Simulation summary

At the r2SCAN+rVV10 with HSE06 band edges level, a vanadium-for-Ga substitution in GaBa<sub>2</sub>GeN (space group P2<sub>1</sub>/m, No. 11) (remark: further charges may be stable) shows a unpaired electrons (charge +1) of 1. According to r2SCAN with HSE06 band edges, Mo<sub>Ta</sub> in Pd<sub>3</sub>Ta<sub>2</sub>Se<sub>8</sub> (space group Pbam, No. 55) has a unpaired electrons (charge +1) of 0.00 and a unpaired electrons (charge 0) of 1. According to r2SCAN with HSE06 band edges, N<sub>O</sub> in dizinc stannate (space group P4<sub>1</sub>22, No. 91) (site 8d at 0.26 0.48 0.99) has a unpaired electrons (charge +1) of 0.00, a unpaired electrons (charge 0) of 1 and a unpaired electrons (charge -1) of 0.00. According to r2SCAN with HSE06 band edges, Mg<sub>i</sub> in corundum-type Ta<sub>2</sub>Mg<sub>4</sub>O<sub>9</sub> (remark: further charges may be stable) has a unpaired electrons (charge +2) of 0.00 and a unpaired electrons (charge +1) of 1. According to r2SCAN with HSE06 band edges, Vac<sub>Be</sub> in Be<sub>3</sub>ZnSe<sub>4</sub> (space group P-43m, No. 215) has a unpaired electrons (charge -1) of 1 and a unpaired electrons (charge -2) of 0.00. At the r2SCAN+rVV10 with HSE06 band edges level, Sn<sub>Sb</sub> in Ca<sub>2</sub>Sb<sub>2</sub>S<sub>5</sub> (space group P2<sub>1</sub>/c, No. 14) (site 4e at 0.12 0.74 0.57) shows a unpaired electrons (charge +1) of 0.00, a unpaired electrons (charge 0) of 1 and a unpaired electrons (charge -1) of 0.00. According to r2SCAN with HSE06 band edges, N on In's site in InGa3N4 (space group P-43m) (remark: further charges may be stable) has a unpaired electrons (charge +2) of 0.00, a unpaired electrons (charge +1) of 1 and a unpaired electrons (charge 0) of 0.00. According to r2SCAN with HSE06 band edges, Zn<sub>W</sub> in monoclinic strontium zinc tungstate (remark: further charges may be stable; The perfect crystal gains by a distortion that a defect or a carrier set off in another calculation, so it is probably unstable at 0 K, and these numbers are for the undistorted form) has a unpaired electrons (charge +1) of 1, a unpaired electrons (charge 0) of 2, a unpaired electrons (charge -2) of 2, a unpaired electrons (charge -3) of 1 and a unpaired electrons (charge -4) of 0.00. At the r2SCAN with HSE06 band edges level, Ta<sub>Hf</sub> in HfK<sub>2</sub>H<sub>6</sub> (space group P-62m, No. 189) shows a unpaired electrons (charge +1) of 0.00, a unpaired electrons (charge 0) of 1 and a unpaired electrons (charge -1) of 0.00. At the r2SCAN with HSE06 band edges level, Vac<sub>O</sub> in barium zirconium borate (space group R-3, No. 148) (remark: further charges may be stable) shows a unpaired electrons (charge +2) of 0.00, a unpaired electrons (charge 0) of 0.00, a unpaired electrons (charge -1) of 1 and a unpaired electrons (charge -2) of 0.00. According to r2SCAN with HSE06 band edges, F<sub>S</sub> in SnSrS<sub>3</sub> (space group Pnma, No. 62) (site 4c at 0.2 0.25 0.79) has a unpaired electrons (charge +1) of 0.00, a unpaired electrons (charge 0) of 1 and a unpaired electrons (charge -1) of 0.00. At the r2SCAN with HSE06 band edges level, H<sub>i</sub> in TiSe<sub>2</sub>O<sub>6</sub> (space group P2<sub>1</sub>/c, No. 14) shows a unpaired electrons (charge +1) of 0.00, a unpaired electrons (charge 0) of 1 and a unpaired electrons (charge -1) of 0.00. At the r2SCAN with HSE06 band edges level, Vac<sub>F</sub> in hexagonal tungsten bronze-type aluminum trifluoride (site 8g at 0.22 0.73 0.25) shows a unpaired electrons (charge +1) of 0.00, a unpaired electrons (charge 0) of 1 and a unpaired electrons (charge -1) of 0.00. According to r2SCAN with HSE06 band edges, B vacancy in Ba7Zr(BO3)6 (space group R-3) has a unpaired electrons (charge +2) of 1, a unpaired electrons (charge +1) of 0.00, a unpaired electrons (charge 0) of 1, a unpaired electrons (charge -1) of 0.00 and a unpaired electrons (charge -3) of 0.00. At the r2SCAN with HSE06 band edges level, Fe on Li's site in Li3HoSb2 (space group P-3m1) (site 2d at 1/3 2/3 0.15) (remark: further charges may be stable) shows a unpaired electrons (charge 0) of 3. At the r2SCAN with HSE06 band edges level, F<sub>O</sub> in W<sub>2</sub>CuYO<sub>8</sub> (space group P-1, No. 2) (site 2i at 0.49 0.27 0.07) shows a unpaired electrons (charge +1) of 0.00 and a unpaired electrons (charge 0) of 1.